Simulation summary

reactant complex of the gas-phase abstraction Ni(acac)2 + Cl → Ni(CH3C(O)CHC(CH2)O)(acac) + HCl, quartet; acac: acetylacetonate by r2SCAN-D4//ωB97X-D3(BJ) (ωB97X-V for some structures) (remark: not checked against measurements; a ground state's spin is unsure) => 298 K enthalpy referenced to the isolated reactants -135.8 kJ/mol
the reactant complex of the gas-phase protolysis SiH2Cl2 + HN(CH3)2 → SiH2ClN(CH3)2 + HCl, singlet by PBE0-D3(BJ)//ωB97X-D3(BJ) (remark: not checked against measurements) => 298 K enthalpy referenced to the isolated reactants -39.3 kJ/mol
gas-phase SiH2Cl2 + AlH3 ligand-exchange product complex before dissociation into SiH3Cl and AlH2Cl, multiplicity = 1 by ωB97M-V//ωB97X-D3(BJ) (remark: not checked against measurements) => 298 K enthalpy referenced to the isolated reactants -105.2 kJ/mol
reactant complex of the gas-phase reaction Hf(CH3)2Cp2 + Si(O)(OSiH3)3 → Hf(CH2)(CH3)Cp2 + Si(OH)(OSiH3)3, doublet; second reactant: a molecular model of a non-bridging oxygen, which is an Si-O radical; surface modeled: silica by r2SCAN-D4//ωB97X-D3(BJ) (remark: not checked against measurements) => 298 K enthalpy referenced to the isolated reactants -57.1 kJ/mol
the reactant complex of the gas-phase abstraction TiCpCl3 + H → TiCpCl2 + HCl, doublet by r2SCAN-D4//ωB97X-D3(BJ) (remark: not checked against measurements) => 298 K enthalpy referenced to the isolated reactants 0.1 kJ/mol
product complex of the gas-phase abstraction WH2Cp2 + OH → WHCp2 + H2O, multiplicity: doublet by ωB97M-V//ωB97X-D3(BJ) (remark: not checked against measurements; strong spin-orbit coupling is left out) => 298 K enthalpy referenced to the isolated reactants -210.9 kJ/mol
product complex of the gas-phase oxygen transfer Ru(PhEt) + N2O → RuO(PhEt) + N2, triplet; PhEt: ethylbenzene by PW6B95-D3(BJ)//ωB97X-D3(BJ) (ωB97X-V for some structures) (remark: not checked against measurements) => 298 K enthalpy referenced to the isolated reactants -294.2 kJ/mol
intermediate complex in the gas-phase protolytic reaction between TiBr4 and N2H4 forming Ti(NH2NH)Br3 and HBr, spin multiplicity 1, reacting bonds limited to the existing H-N and the new Ti-N by PW6B95-D3(BJ)//ωB97X-D3(BJ) (remark: not checked against measurements) => 298 K enthalpy referenced to the isolated reactants -1.0 kJ/mol
the product complex of the gas-phase ligand exchange Rh(hfac)(CO)2 + Al(CH3)3 → Rh(CH3)(CO)2 + Al(hfac)(CH3)2, singlet; hfac: hexafluoroacetylacetonate by PW6B95-D3(BJ)//ωB97X-D3(BJ) (remark: not checked against measurements) => 298 K enthalpy referenced to the isolated reactants -158.6 kJ/mol
post-reaction complex for the gas-phase silyl transfer WOF4 + SiH4 → WO(SiH3)F3 + HF, multiplicity = 1 by ωB97M-V//ωB97X-D3(BJ) (remark: not checked against measurements) => 298 K enthalpy referenced to the isolated reactants 97.9 kJ/mol
an intermediate of the gas-phase ligand exchange TiF4 + AlH3 → TiHF3 + AlH2F, singlet, with both the old and the new bonds by r2SCAN-D4//ωB97X-D3(BJ) (remark: not checked against measurements) => 298 K enthalpy referenced to the isolated reactants -94.4 kJ/mol
product complex for the gas-phase abstraction reaction NiCl2 + SiH3 → NiCl + SiH3Cl, multiplicity: doublet by r2SCAN-D4//ωB97X-D3(BJ) (remark: not checked against measurements) => 298 K enthalpy referenced to the isolated reactants -195.1 kJ/mol
product complex of the gas-phase ligand exchange Pt(acac)2 + AlCl3 → Pt(acac)Cl + Al(acac)Cl2, singlet; acac: acetylacetonate by r2SCAN-D4//ωB97X-D3(BJ) (remark: not checked against measurements) => 298 K enthalpy referenced to the isolated reactants -170.4 kJ/mol
the reactant complex of the gas-phase oxidative addition Ru(C6H6) + H2O → RuH(C6H6)(OH), triplet by PBE0-D3(BJ)//ωB97X-D3(BJ) (ωB97X-V for some structures) (remark: not checked against measurements) => 298 K enthalpy referenced to the isolated reactants -47.0 kJ/mol
reactant complex of the gas-phase abstraction Si(CH3)3(N(CH3)2) + OH → Si(CH2)(CH3)2(N(CH3)2) + H2O, multiplicity: doublet by ωB97M-V//ωB97X-D3(BJ) (remark: not checked against measurements) => 298 K enthalpy referenced to the isolated reactants -33.4 kJ/mol
reactant complex of the gas-phase ligand exchange Cu(dmap)2 + BH3 → CuH(dmap) + BH2OCH(CH2N(CH3)2)(CH3), doublet; dmap: 1-dimethylamino-2-propoxide by PBE0-D3(BJ)//ωB97X-D3(BJ) (remark: not checked against measurements) => 298 K enthalpy referenced to the isolated reactants -158.6 kJ/mol
reactant complex of the gas-phase protolysis WH2Cp2 + HCOOH → WH(HCOO)Cp2 + H2, multiplicity = 1 by ωB97M-V//ωB97X-D3(BJ) (remark: not checked against measurements) => 298 K enthalpy referenced to the isolated reactants -40.7 kJ/mol
reactant-complex minimum on the gas-phase potential energy surface for the silylation Al(CH3)2Cl + SiH2Cl2 → Al(SiHCl2)(CH3)2 + HCl, multiplicity = 1 by PW6B95-D3(BJ)//ωB97X-D3(BJ) (remark: not checked against measurements) => 298 K enthalpy referenced to the isolated reactants -33.8 kJ/mol
product complex of the gas-phase reaction MoOCl4 + Si(OCH3)(OSiH3)3 → MoO(OSi(OSiH3)3)Cl3 + CH3Cl, singlet; second reactant: a molecular model of a methoxy group; surface modeled: silica by ωB97M-V//ωB97X-D3(BJ) (remark: not checked against measurements) => 298 K enthalpy referenced to the isolated reactants -89.9 kJ/mol
reactant complex of the gas-phase reaction Al(CH3CH(CH3)O)(CH3)2 + B(OH)(OSiH3)2 → Al(OB(OSiH3)2)(CH3CH(CH3)O)(CH3) + CH4, singlet; second reactant: a molecular model of boron's hydroxyl; surface modeled: silica by ωB97M-V//ωB97X-D3(BJ) (remark: not checked against measurements) => 298 K enthalpy referenced to the isolated reactants -124.1 kJ/mol
an intermediate of the gas-phase oxygen transfer Co(CO)3 + N2O → CoO(CO)3 + N2, doublet, with both the old and the new bonds by ωB97M-V//ωB97X-D3(BJ) (remark: not checked against measurements; spin-contaminated) => 298 K enthalpy referenced to the isolated reactants 24.1 kJ/mol
product complex for the gas-phase abstraction reaction InCl3 + SiH3 → InCl2 + SiH3Cl, multiplicity: doublet by ωB97M-V//ωB97X-D3(BJ) (remark: not checked against measurements) => 298 K enthalpy referenced to the isolated reactants -130.1 kJ/mol
reactant complex of the gas-phase oxidative addition Ru(cymene) + SiH2Cl2 → Ru(SiH2Cl)(cymene)Cl, triplet; cymene: p-cymene by PBE0-D3(BJ)//ωB97X-D3(BJ) (ωB97X-V for some structures) (remark: not checked against measurements) => 298 K enthalpy referenced to the isolated reactants -20.3 kJ/mol
product complex of the gas-phase protolysis Ni(CH2CHCH2)Cp + HI → Ni(CH2CHCH2)I + CpH, multiplicity = 1 by PW6B95-D3(BJ)//ωB97X-D3(BJ) (remark: not checked against measurements) => 298 K enthalpy referenced to the isolated reactants -56.0 kJ/mol
the reactant complex of the gas-phase oxygen transfer Ir(MeCp) + N2O → IrO(MeCp) + N2, triplet by PBE0-D3(BJ)//ωB97X-D3(BJ) (remark: not checked against measurements; strong spin-orbit coupling is left out) => 298 K enthalpy referenced to the isolated reactants -143.3 kJ/mol
an intermediate of the gas-phase ligand exchange NbI5 + AlCl3 → NbClI4 + AlCl2I, singlet, with both the old and the new bonds by PBE0-D3(BJ)//ωB97X-D3(BJ) (remark: not checked against measurements) => 298 K enthalpy referenced to the isolated reactants -94.0 kJ/mol
reactant complex of the gas-phase abstraction Ru(EtCp)2 + OH → Ru(cyclo[C(CHCH3)CHCHCHCH])(EtCp) + H2O, multiplicity: doublet by PW6B95-D3(BJ)//ωB97X-D3(BJ) (remark: not checked against measurements) => 298 K enthalpy referenced to the isolated reactants -22.0 kJ/mol
product complex of the gas-phase ligand exchange Rh(acac)(cod) + SiH2Cl2 → Rh(cod)Cl + SiH2ClOC(CH3)(CHC(CH3)(O)), singlet; acac: acetylacetonate, cod: 1,5-cyclooctadiene by PW6B95-D3(BJ)//ωB97X-D3(BJ) (remark: not checked against measurements) => 298 K enthalpy referenced to the isolated reactants -50.3 kJ/mol
gas-phase AlH(CH3)2 + Zn(C2H5)2 ligand-exchange product complex before dissociation into AlH(C2H5)(CH3) and Zn(C2H5)(CH3), multiplicity = 1 by r2SCAN-D4//ωB97X-D3(BJ) (remark: not checked against measurements) => 298 K enthalpy referenced to the isolated reactants -97.3 kJ/mol
the reactant complex of the gas-phase ligand exchange Pt(MeCp)(CH3)3 + AlH3 → PtH(CH3)3 + AlH2(MeCp), singlet by ωB97M-V//ωB97X-D3(BJ) (remark: not checked against measurements) => 298 K enthalpy referenced to the isolated reactants -30.8 kJ/mol
product complex for the gas-phase abstraction reaction RhCl3 + SiH3 → RhCl2 + SiH3Cl, multiplicity: doublet by PW6B95-D3(BJ)//ωB97X-D3(BJ) (remark: not checked against measurements; a ground state's spin is unsure) => 298 K enthalpy referenced to the isolated reactants -319.0 kJ/mol
the reactant complex of the gas-phase ligand exchange Pt(MeCp)(CH3)3 + AlCl3 → Pt(MeCp)(CH3)2Cl + Al(CH3)Cl2, singlet by PW6B95-D3(BJ)//ωB97X-D3(BJ) (remark: not checked against measurements) => 298 K enthalpy referenced to the isolated reactants -56.6 kJ/mol